Within r²SCAN+rVV10 with HSE06 band edges, the Cu2HgSiSe4 (010)/Si (111) heterojunction is found to have an Ev(film) - Ev(substrate) of -0.832 eV and an Ec(film) - Ec(substrate) of -0.908 eV.